First-principles data

Ta$_{2}$Si(101) surface (space group I4/mcm, tetragonal), t$_{film}$ = 5.8 Å; PBEsol; density of states within about 0.2 eV of the Fermi level 0.865 states/eV per atom
VTaC$_{2}$, thin (11$\bar{2}$0)-oriented layer, thickness ≈ 9 Å, indexed as {110} in the underlying cubic cell; PBE; density of states within about 0.2 eV of the Fermi level 0.472 states/eV per atom
CoNi(110) surface (space group P4/mmm, tetragonal), t$_{film}$ = 6.9 Å; PBEsol; density of states within about 0.2 eV of the Fermi level 1.355 states/eV per atom; spin polarisation near the Fermi level -76.07 %; largest spin moment on one atom 1.903 μB
WMo2 (space group Fmmm), (010) surface, 11.1 Å film; PBE; density of states within about 0.2 eV of the Fermi level 0.762 states/eV per atom
HfZrN2 (space group I41/amd), (001) surface, 9.1 Å film; PBE; density of states within about 0.2 eV of the Fermi level 0.416 states/eV per atom
alpha′-Ag3In (space group Pm-3m), (111) surface, 4.9 Å film; PBE+D3(BJ) (remark: doubtful); density of states within about 0.2 eV of the Fermi level 0.323 states/eV per atom
Sb4As3Br3 (space group C2/m), sheet, 1 layer; PBE+D3(BJ); density of states within about 0.2 eV of the Fermi level 0.116 states/eV per atom
InPN$_{2}$ (space group P3m1, trigonal); PBE+D3(BJ); density of states within about 0.2 eV of the Fermi level 0.215 states/eV per atom; mean Fermi velocity 4.841 10⁵ m/s
WGeSi(100) surface (space group Ibam, orthorhombic), t$_{film}$ = 4.0 Å; LDA; density of states within about 0.2 eV of the Fermi level 0.712 states/eV per atom
NaHg$_{2}$ (space group P6/mmm, hexagonal); revPBE; density of states within about 0.2 eV of the Fermi level 0.314 states/eV per atom; mean Fermi velocity 10.48 10⁵ m/s
MnFe$_{2}$(001) surface (space group Fmmm, orthorhombic), t$_{film}$ = 11.9 Å; PBE; density of states within about 0.2 eV of the Fermi level 1.174 states/eV per atom; spin polarisation near the Fermi level 33.12 %; largest spin moment on one atom 2.355 μB
Cu$_{2}$Sb, thin (100)-oriented layer, ~8 Å thick, outermost Cu replaced by Ag; LDA; density of states within about 0.2 eV of the Fermi level 0.402 states/eV per atom
B2 YRh (space group Pm-3m), (110) surface, 12.0 Å film; PBEsol; density of states within about 0.2 eV of the Fermi level 0.652 states/eV per atom
ordered HfTa$_{0.5}$Nb$_{0.5}$C$_{2}$ (space group C2/m, monoclinic); r2SCAN; density of states within about 0.2 eV of the Fermi level 0.288 states/eV per atom
Li$_{3}$Au(110) surface (space group Fm$\bar{3}$m, cubic), t$_{film}$ = 13.2 Å; rSCAN; density of states within about 0.2 eV of the Fermi level 0.323 states/eV per atom
AgCuAl$_{2}$(100) surface (space group Imm2, orthorhombic), t$_{film}$ = 8.7 Å; PBE+D4; density of states within about 0.2 eV of the Fermi level 0.402 states/eV per atom
Co$_{6}$Pd (space group C2/m, monoclinic); PBEsol; density of states within about 0.2 eV of the Fermi level 1.059 states/eV per atom; spin polarisation near the Fermi level -72.94 %; largest spin moment on one atom 1.703 μB
IrCu(11$\bar{2}$0) surface (space group P$\bar{6}$m2, hexagonal), t$_{film}$ = 8.0 Å; LDA; density of states within about 0.2 eV of the Fermi level 1.104 states/eV per atom
WMo (space group Imma), (001) surface, 18.0 Å film; r2SCAN; density of states within about 0.2 eV of the Fermi level 0.568 states/eV per atom
TiSnTe$_{4}$(110) surface (space group Imma, orthorhombic), t$_{film}$ = 8.5 Å; PBE; density of states within about 0.2 eV of the Fermi level 0.386 states/eV per atom
ordered Nb$_{0.5}$Ta$_{0.5}$Mo(110) surface (space group Fm$\bar{3}$m, cubic), t$_{film}$ = 4.5 Å; PBEsol; density of states within about 0.2 eV of the Fermi level 1.403 states/eV per atom
ordered TaW$_{0.5}$Mo$_{0.5}$Si$_{4}$(010) surface (space group Cmm2, orthorhombic), t$_{film}$ = 4.0 Å; r2SCAN; density of states within about 0.2 eV of the Fermi level 0.828 states/eV per atom
Ta$_{2}$W (space group Fmmm, orthorhombic); vdW-DF-cx; density of states within about 0.2 eV of the Fermi level 0.911 states/eV per atom; mean Fermi velocity 5.705 10⁵ m/s
corundum-type Ti$_{2}$O$_{3}$ (space group R$\bar{3}$c, rhombohedral); PBEsol (remark: doubtful); density of states within about 0.2 eV of the Fermi level 0.410 states/eV per atom
Sr2CuO3 (space group Immm), (100) surface, 7.1 Å film; PBEsol; density of states within about 0.2 eV of the Fermi level 0.152 states/eV per atom
fluorite-type CoSi$_{2}$(110) surface (space group Fm$\bar{3}$m, cubic), t$_{film}$ = 7.5 Å; r2SCAN; density of states within about 0.2 eV of the Fermi level 0.585 states/eV per atom
Ti4CN (space group I-4m2); vdW-DF-cx; density of states within about 0.2 eV of the Fermi level 0.513 states/eV per atom
C49 TiSi2 (space group Cmcm), (001) surface, 5.3 Å film; PBEsol; density of states within about 0.2 eV of the Fermi level 0.454 states/eV per atom
IrNi$_{2}$Cu(110) surface (space group Pmmm, orthorhombic), t$_{film}$ = 8.4 Å; PW91; density of states within about 0.2 eV of the Fermi level 1.731 states/eV per atom
NbSSe (space group P$\bar{3}$m1, trigonal), freestanding sheet, number of layers: 1; PBE+D3(BJ); density of states within about 0.2 eV of the Fermi level 0.907 states/eV per atom
PdCrSb2, (10-10) film, about 7 Å thick; PBE; density of states within about 0.2 eV of the Fermi level 0.543 states/eV per atom; spin polarisation near the Fermi level 34.73 %; largest spin moment on one atom 3.057 μB
InAuPdSn (space group P3m1), (11-20) surface, 6.3 Å film; r2SCAN; density of states within about 0.2 eV of the Fermi level 0.485 states/eV per atom